Simulation summary

Formula	Symmetry	Method	Remark	Energy of mixing from Cs2NaUCl6 and K2NaUCl6 in the Fm-3m structure [meV/atom]
CsKNaUCl6	F-43m	PBEsol+SOC	doubtful: the cell and its end members may not have kept one structure	0.382